Computed values

Within ωB97M-V/SMD//B3LYP-D4, the fourth intermediate in the aqueous cleavage of the Si-N bond of Si(NH2)F2-NH2 (a cluster model of silicon nitride) by acid hydrolysis with H3O⁺ (3 further explicit waters, etchant at 1 mol/L, associative path; at this point: adduct) is found to have a bond order (Wiberg) of the Si–N linkage to the departing fragment of 0.51, a net atomic charge of the silicon centre from intrinsic atomic orbitals of 1.97 e, an IAO-derived partial atomic charge on the N being displaced of -0.78 e and a WBI of the newly formed Si–O bond of 0.79.

Within ωB97M-V/SMD//B3LYP-D4, the third transition state in the aqueous cleavage of the Si-N bond of Si(NH2)3-NHBH2 (a cluster model of SiBN) by acid hydrolysis with H3O⁺ (3 further explicit waters, etchant at 1 mol/L, associative path; at this point: Si-O forms and 2 H transfers) is found to have a bond order (Wiberg) of the Si–N linkage to the departing fragment of 0.62, a net atomic charge of the silicon centre from intrinsic atomic orbitals of 1.72 e, an IAO-derived partial atomic charge on the N being displaced of -0.92 e and a bond order (Wiberg) of the nascent Si–O bond of 0.38.